r2SCAN meta-GGA predicts that the (10-10) surface of Ca3ZnAl3Sn2 in P-62m (18.8 Å film) has a work function of 3.15 eV.
HSE06 hybrid DFT gives the (11-20) surface of RuO3 in P6322 (11.8 Å film) a work function of 7.00 eV.
HSE06 hybrid DFT gives Pd2B(010) surface in Pnnm, #58 (10.2 Å film) a work function of 4.51 eV.
HSE06 hybrid DFT gives Ca2Pd6Sb(110) surface in C2/m, #12 (9.7 Å film) a work function of 3.24 eV.
HSE06 hybrid DFT predicts that BaFe2H6(10-11) surface in P6/mmm, #191 (12.3 Å film) has a work function of 3.42 eV.
HSE06 hybrid DFT gives the (10-10) surface of SrLa2Cu6 in P6/mmm (6.4 Å film) a work function of 3.19 eV.
DFT-LDA predicts that a sheet of LiC12 in P6/mmm (1 layer) has a work function of 3.63 eV.
rev-vdW-DF2 predicts that a sheet of CuBr2 in C2/m, #12 (3 layers) has a work function of 6.13 eV.